When CN (Pnnm, No. 58) is calculated with TASK, the computed band-gap energy is 4.35 eV. When InGa5N5As (P3m1) is calculated with r²SCAN+rVV10, the computed band-gap energy is 0.00 eV. When C15H15N3O2 (P-1, No. 2) is calculated with HISS, the computed band-gap energy is 2.22 eV. When SrCu2GeS4 (P3_221, No. 154) is calculated with HSEsol, the computed band-gap energy is 2.48 eV. In the lab, SrCu2GeS4 (trigonal) shows a band gap of 2.8 eV. When cesium hexafluoroplatinate(IV) (P-3m1, No. 164) is calculated with GW (G0W0 from PBE), the computed band-gap energy is 6.45 eV. We ran CAM-B3LYP on In5As2Sb3 (Imm2) and found that its computed band-gap energy is 2.09 eV. In experiments on InAs0.4Sb0.6 (alloy, F-43m), the optical gap is 0.1 eV (298 K, approximate composition of gap minimum; may be raised by Moss-Burstein shift, optical absorption). We ran rev-vdW-DF2 on TaCo2Ni (I-4m2) and found that its computed band-gap energy is 0.00 eV. When SrGaTaSe5 (C2/c, No. 15) is calculated with B1WC, the computed band-gap energy is 0.25 eV.